{"compound": "Ti3Sn", "space_group": "Cmcm", "system": "(221) surface", "method": "r²SCAN", "surface energy [J/m²]": 1.62}
{"compound": "tetragonal Zr3TiO8", "space_group": "I-42m, tetragonal", "system": "(112)-oriented surface", "method": "r²SCAN+rVV10", "surface energy [J/m²]": 1.57}
{"compound": "triclinic Rb4Hf4Ge3O16", "space_group": "P1, triclinic", "system": "(100)-oriented surface", "method": "r²SCAN", "remark": "may be polar", "surface energy [J/m²]": 0.61}
{"compound": "tetragonal ZnBeS2", "space_group": "I-42d, tetragonal", "system": "(110)-oriented surface", "method": "r²SCAN+rVV10", "surface energy [J/m²]": 0.76}
{"compound": "epsilon-bismuth trioxide", "system": "(110)-oriented surface", "method": "r²SCAN+rVV10", "surface energy [J/m²]": 0.36}
{"compound": "tetragonal SnTe3", "space_group": "P4/mmm, tetragonal", "system": "(201)-oriented surface", "method": "r²SCAN+rVV10", "remark": "perhaps lowered by a distortion", "surface energy [J/m²]": 0.34}
{"compound": "WB2S4", "space_group": "R3m", "system": "(0001) surface", "method": "r²SCAN+rVV10", "surface energy [J/m²]": 0.17}
{"compound": "monoclinic Ca2WRe2O12", "space_group": "C2/c, monoclinic", "system": "(110)-oriented surface", "method": "r²SCAN", "surface energy [J/m²]": 0.31}
{"compound": "tetragonal Ba3TeO6 (barium orthotellurate)", "space_group": "I4/m, tetragonal", "system": "(130)-oriented surface", "method": "r²SCAN", "surface energy [J/m²]": 0.91}
{"compound": "rhombohedral Be2GaF7", "space_group": "R-3, rhombohedral", "system": "(0001)-oriented surface", "method": "r²SCAN", "surface energy [J/m²]": 0.73}
{"compound": "CaRh2As2", "space_group": "I4/mmm", "system": "(001) surface", "method": "r²SCAN", "surface energy [J/m²]": 0.65}
{"compound": "BeS3", "space_group": "I-43m", "system": "(100) surface", "method": "r²SCAN", "remark": "perhaps lowered by a distortion", "surface energy [J/m²]": 0.35}